| compound | symmetry | case | theory | remark | result |
|---|---|---|---|---|---|
| trigonal In2BSb3 | P-3m1, no. 164 | +2% biaxial strain in (11-20), no Poisson relaxation | PBEsol | doubtful | strain energy 6.990 meV atom⁻¹ |
| monoclinic Sc3Zn2CdGa3O12 | Cm, no. 8 | under uniaxial strain of -3% in the [010] direction | PET-OMAD-S (machine-learned potential) | - | strain energy 5.521 meV atom⁻¹; uniaxial stress (+ tensile, − compressive) -5.168 GPa |
| rhombohedral RhPt | R-3m, no. 166 | +1.6% equibiaxial strain in (0001) | r²SCAN | doubtful | strain energy 9.619 meV atom⁻¹ |
| orthorhombic RhTe2 (rhodium ditelluride) | Pnnm, no. 58 | under uniaxial strain of +0.5% in the [010] direction | PET-OMat-S (machine-learned potential) | - | strain energy 0.180 meV atom⁻¹; uniaxial stress (+ tensile, − compressive) 0.488 GPa |
| CdHgSSe | R3m | -3% biaxial strain in the (0001) plane | Stillinger-Weber (force field) | - | strain energy 17.87 meV atom⁻¹; mean in-plane stress σ∥ (positive = tensile) -3.721 GPa |
| trigonal ordered W0.5Mo0.5N | P3m1, no. 156 | +3% equibiaxial strain in (10-10) | LDA | - | strain energy 31.82 meV atom⁻¹; mean in-plane stress σ∥ (positive = tensile) 14.68 GPa |
| tetragonal Ti2CO2 | I-4m2, no. 119 | +2.4% equibiaxial strain in (110) | PBE+D3(BJ) | - | strain energy 3.525 meV atom⁻¹; mean in-plane stress σ∥ (positive = tensile) 1.973 GPa |
| monoclinic ordered Ga0.5Al0.5P0.75As0.25 | Pm, no. 6 | under uniaxial strain of +2.4% in the [100] direction | PET-MAD-S 1.6 (machine-learned potential) | - | strain energy 4.469 meV atom⁻¹; uniaxial stress (+ tensile, − compressive) 2.848 GPa |
| monoclinic FePtPdNi | P2/m, no. 10 | under uniaxial strain of +1.5% in the [100] direction | EAM (force field) | - | strain energy 1.235 meV atom⁻¹; uniaxial stress (+ tensile, − compressive) 2.078 GPa |
| zinc-blende ZnSe | F-43m | -2.25% biaxial strain in the (110) plane, other dimensions held | PBEsol | - | strain energy 12.15 meV atom⁻¹; mean in-plane stress σ∥ (positive = tensile) -3.802 GPa |
| trigonal SrBi2O6 | P-31m, no. 162 | under uniaxial strain of +3% in the [0001] direction | PBEsol | - | strain energy 2.474 meV atom⁻¹; uniaxial stress (+ tensile, − compressive) 1.866 GPa |
| HfZrGe2O8 | I-4 | -0.5% uniaxial strain along [110] | MACE-MPA-0 (machine-learned potential) | - | strain energy 0.238 meV atom⁻¹; uniaxial stress (+ tensile, − compressive) -1.373 GPa |
| LaYNb2O8 | C2 | +1.5% biaxial strain in the (010) plane | PBEsol | - | strain energy 4.807 meV atom⁻¹; mean in-plane stress σ∥ (positive = tensile) 4.155 GPa |
| Cu3Au-type HfRh3 | - | -3.6% biaxial strain in (001), no Poisson relaxation | SevenNet-l3i5 (machine-learned potential) | - | strain energy 61.40 meV atom⁻¹; mean in-plane stress σ∥ (positive = tensile) -19.42 GPa |
| δ3-molybdenum mononitride | - | under +4.5% shear between [0001] and [1-100] | PET-OMAD-S (machine-learned potential) | - | strain energy 15.37 meV atom⁻¹; shearing stress 12.21 GPa |
| monoclinic Si (silicon) | C2/m, no. 12 | +1.6% biaxial strain in (001), no Poisson relaxation | PBEsol | - | strain energy 6.189 meV atom⁻¹; mean in-plane stress σ∥ (positive = tensile) 2.893 GPa |
| CuAu-I ordered In0.5Ga0.5As | - | +1.5% biaxial strain in (001), no Poisson relaxation | r²SCAN | - | strain energy 4.871 meV atom⁻¹; mean in-plane stress σ∥ (positive = tensile) 2.009 GPa |
| tetragonal TiMoRu2 | P4/mmm, no. 123 | under uniaxial strain of +2% in the [001] direction | PET-OMAD-S (machine-learned potential) | - | strain energy 3.634 meV atom⁻¹; uniaxial stress (+ tensile, − compressive) 4.040 GPa |
| monoclinic InGaAlN3 | Cc, no. 9 | ε = +1.6% along [010], all other strain components zero | PET-OMAD-S (machine-learned potential) | - | strain energy 2.807 meV atom⁻¹; uniaxial stress (+ tensile, − compressive) 4.539 GPa |
| SnZrTe4 | - | sheet, +1% biaxial strain in its plane | PET-OMat-S (machine-learned potential) | - | strain energy 1.351 meV atom⁻¹; mean in-plane stress (σxx + σyy)/2 (negative in compression) 0.435 N/m |
| monoclinic Ga6N5P | Cm, no. 8 | +2% equibiaxial strain in (001) | PBE | - | strain energy 8.616 meV atom⁻¹; mean in-plane stress σ∥ (positive = tensile) 5.210 GPa |
| rhombohedral Li2HfMoO6 | R3, no. 146 | -0.8% equibiaxial strain in (0001) | PET-OMat-S (machine-learned potential) | - | strain energy 1.466 meV atom⁻¹; mean in-plane stress σ∥ (positive = tensile) -2.490 GPa |
| orthorhombic ordered MoTa0.5Nb0.5O4 | Cmm2, no. 35 | -4.5% equibiaxial strain in (001) | LDA | doubtful | strain energy 52.99 meV atom⁻¹ |
| cobalt pentlandite (Co9S8) | - | under uniaxial strain of -3% in the [001] direction | PET-OMat-S (machine-learned potential) | - | strain energy 6.032 meV atom⁻¹; uniaxial stress (+ tensile, − compressive) -4.805 GPa |